Simulation summary

Q: What does r2SCAN give for Cu₂MgBaP₂ (space group P3̄m1, No. 164)?
A: The length of lattice vector a is 4.065 Å, the unit-cell parameter c is 7.851 Å, the density is 5.182 g/cc, the average nearest-neighbor distance is 2.573 Å, the shortest bond length from Cu to its first coordination sphere is 2.362 Å and the maximum first-shell bond length around copper is 2.362 Å.

Q: What does PBEsol give for AlIn₂YN₄ (space group Pm, No. 6) (remark: without LO-TO splitting)?
A: The highest Γ-point phonon frequency is 681 cm⁻¹.

Q: What does PBEsol give for Ba2LaLuPd4P4 (space group C2/m)?
A: The enthalpy of formation is -1.15 eV atom⁻¹.

Task: estimate the r2SCAN result for B₆Sb₅P (space group P31m, No. 157).
Answer: harmonic average of the effective mass of holes over crystal directions 0.287 m₀, largest normal-mode wavenumber at the simulation cell's Brillouin-zone center 687.7 cm⁻¹ and formation energy referenced to the P63mc phases of BP and BSb 37.30 meV per atom

Task: estimate the PET-OMat-S (machine-learned potential) result for Zn₄PdSr (space group P6̄m2, No. 187).
Answer: G_Hill 28.48 GPa, isotropic Young's modulus in the Voigt–Reuss–Hill (VRH) scheme 74.48 GPa, elastic modulus C11 95.46 GPa, elastic modulus C12 45.78 GPa, elastic modulus C13 44.80 GPa and elastic modulus C33 122.1 GPa

Task: estimate the OFR2 result for Pt₄MoW (space group P4/mmm, No. 123).
Answer: atomic volume 15.1 A^3/atom

Q: What does r2SCAN give for YTaN2O (space group Pmc21)?
A: The atomic volume is 12.6 A^3/atom.

Q: What does HSE06 give for ZnAgAu₂ (space group P4/mmm, No. 123) (pressurized to 12 GPa)?
A: The atomic volume is 15.4 A^3/atom.

Q: What does LDA give for YBaNO (space group P4/mmm, No. 123)?
A: The min. optical phonon freq. at Γ (imag. as negative) is -333.6 cm⁻¹.

Q: What does PBEsol give for Ag₂Te₂S (space group C2/m, No. 12)?
A: The enthalpy of formation is 0.03 eV atom⁻¹.

Q: What does r2SCAN+D3(BJ) give for AlIn₄SbP₄ (space group Imm2, No. 44)?
A: The harmonic average of the effective mass of holes over crystal directions is 0.198 m₀ and the formation energy referenced to the Imm2 phases of In₄AlSb₅ and In₄AlP₅ is 27.91 meV per atom.

Task: estimate the EAM (force field) result for PdTa₃ (space group Pm3̄n, No. 223).
Answer: atomic volume 18.3 A^3/atom